r2SCAN+rVV10 run on Mg2PbBi2 (space group P-3m1) finished: band centre from the valence band top (filled shells, Bi 6p) = -1.97 eV